Computed values

According to HSE06, the point defect Si(P) in Na₂PSe₃ (Cmce) (sublattice concentration 1/4) (remark: doubtful: it includes the strain energy of another functional's geometry) has a substitution energy of 0.6 eV.

At the PBEsol level, Mg substituting for Zn in ZnO2 (Pa-3) (1 in 16) shows a substitution energy of -2.9 eV.

At the PET-OMat-S (machine-learned potential) level, Fe substituting for Pd (site 2 of 2) in TiAl3-type Pd3In (I4/mmm) (1 in 24) shows a substitution energy of 1.0 eV.

According to HSE06, the point defect As(Ge) (next to 3 Ge and 1 Sn) in Sn₅Ge₃Si₄ (P3m1) (sublattice concentration 1/9) (remark: doubtful: it includes the strain energy of another functional's geometry) has a substitution energy of 0.4 eV.

According to HSE06, the point defect Ga(Sn) in silver bismuth tin sulfide (AgBiSnS₄) (Imma) (sublattice concentration 1/4) (remark: doubtful: it includes the strain energy of another functional's geometry) has a substitution energy of 0.5 eV.

According to r2SCAN+SOC, I substituting for Te (4-fold site) in Ir3Te8 (R-3) (1 in 32) (remark: doubtful: it includes the strain energy of another functional's geometry) has a substitution energy of 0.9 eV.

At the r²SCAN level, the point defect Zn(Co) (next to 11 Co and 1 Si) in cobalt silicide (Co₈Si) (I4/mmm) (sublattice concentration 1/24) shows a substitution energy of 0.3 eV.

At the PBEsol level, the point defect Cl(S) in TiSn₃S₄Te₄ (C2/m) (sublattice concentration 1/12) shows a substitution energy of -0.9 eV.